Calculated properties

r2SCAN+rVV10 run on Rb2NaUSe4 (P2/m, monoclinic) finished: sizes of spin moments (with spin-orbit coupling, U) = 1.20 μB
r2SCAN run on PuMg2H7 (P41212) finished: sizes of spin moments (with spin-orbit coupling, Pu) = 4.11 μB, net spin moment (with spin-orbit coupling) = 4.87 μB per formula unit
r2SCAN+rVV10 run on GdSiTe3 (R-3, rhombohedral) finished: sizes of spin moments (with spin-orbit coupling, Gd) = 7.02 μB
r2SCAN+U run on Ni3Pa2O8 (C2/m, monoclinic) finished: sizes of spin moments (with spin-orbit coupling, Ni) = 1.67 μB
r2SCAN run on Co3Ni2Pt2 (C2/m) finished: sizes of spin moments (with spin-orbit coupling, Co) = 2.06 μB, sizes of spin moments (with spin-orbit coupling, Ni) = 0.80 μB, sizes of spin moments (with spin-orbit coupling, Pt) = 0.37 μB, net spin moment (with spin-orbit coupling) = 7.97 μB per formula unit
r2SCAN+U run on CuMg2IrO6 (P21/c) finished: sizes of spin moments (with spin-orbit coupling, Cu) = 0.59 μB, sizes of spin moments (with spin-orbit coupling, Ir) = 0.94 μB
r2SCAN+rVV10 run on Ca2Sc3Sb4 (P21/c, monoclinic) finished: sizes of spin moments (with spin-orbit coupling, Sc) = 0.20 μB, net spin moment (with spin-orbit coupling) = 0.97 μB per formula unit
r2SCAN+U run on SrSnVF6 (P-31c, trigonal) finished: sizes of spin moments (with spin-orbit coupling, V) = 2.28 μB, net spin moment (with spin-orbit coupling) = 3.00 μB per formula unit
r2SCAN run on Fr2TlYbF6 (Fm-3m, cubic) finished: sizes of spin moments (with spin-orbit coupling, Yb) = 0.88 μB, net spin moment (with spin-orbit coupling) = 0.92 μB per formula unit
r2SCAN run on Ce5NpN6 (C2/m, monoclinic) finished: sizes of spin moments (with spin-orbit coupling, Ce) = 0.60 μB, sizes of spin moments (with spin-orbit coupling, Np) = 2.65 μB, net spin moment (with spin-orbit coupling) = 6.61 μB per formula unit
r2SCAN run on Fe2Pt (P63/mmc, hexagonal) finished: sizes of spin moments (with spin-orbit coupling, Pt) = 0.37 μB, net spin moment (with spin-orbit coupling) = 5.93 μB per formula unit
r2SCAN+U run on Cs2NpB2O7 (C2/c, monoclinic) finished: sizes of spin moments (with spin-orbit coupling, Np) = 0.80 μB, net spin moment (with spin-orbit coupling) = 0.95 μB per formula unit
r2SCAN+rVV10 run on CeTe2Br2 (C2/m, monoclinic) finished: sizes of spin moments (with spin-orbit coupling, Ce) = 0.70 μB
r2SCAN+rVV10 run on Sr8InBi5 (I-4, tetragonal) finished: sizes of spin moments (with spin-orbit coupling, In) = 0.62 μB, net spin moment (with spin-orbit coupling) = 2.09 μB per formula unit
r2SCAN run on Fe4RhAu (F-43m, cubic) finished: sizes of spin moments (with spin-orbit coupling, Fe) = 2.89 μB, sizes of spin moments (with spin-orbit coupling, Rh) = 0.77 μB, net spin moment (with spin-orbit coupling) = 12.04 μB per formula unit
r2SCAN+U run on Rb2Ni2TeO6 (C2/m, monoclinic) finished: sizes of spin moments (with spin-orbit coupling, Ni) = 1.70 μB
r2SCAN+U run on AlCrIrO6 (P42nm) finished: sizes of spin moments (with spin-orbit coupling, Cr) = 2.08 μB, sizes of spin moments (with spin-orbit coupling, Ir) = 0.26 μB
r2SCAN+rVV10 run on C16H16Au2Cl4CuN10 (C2/m, monoclinic) finished: sizes of spin moments (with spin-orbit coupling, Cu) = 0.68 μB
r2SCAN run on CaCuPu2O8 (Cmmm, orthorhombic) finished: sizes of spin moments (with spin-orbit coupling, Cu) = 0.69 μB, sizes of spin moments (with spin-orbit coupling, Pu) = 1.74 μB, net spin moment (with spin-orbit coupling) = 2.76 μB per formula unit
r2SCAN+U run on Cs2NaPuBr6 (Fm-3m, cubic) finished: sizes of spin moments (with spin-orbit coupling, Pu) = 4.62 μB, net spin moment (with spin-orbit coupling) = 4.85 μB per formula unit
r2SCAN run on Ni2RhPt (I-4m2, tetragonal) finished: sizes of spin moments (with spin-orbit coupling, Ni) = 0.91 μB, sizes of spin moments (with spin-orbit coupling, Rh) = 0.88 μB, sizes of spin moments (with spin-orbit coupling, Pt) = 0.43 μB, net spin moment (with spin-orbit coupling) = 2.96 μB per formula unit
r2SCAN+U run on Cs2CaU2O7 (I4/mmm, tetragonal) finished: sizes of spin moments (with spin-orbit coupling, U) = 0.80 μB
r2SCAN run on NiPtCuGa (F-43m, cubic) finished: sizes of spin moments (with spin-orbit coupling, Ni) = 0.25 μB, net spin moment (with spin-orbit coupling) = 0.28 μB per formula unit
r2SCAN run on Cr2NiIr (Pmm2, orthorhombic) finished: sizes of spin moments (with spin-orbit coupling, Cr) = 2.63 μB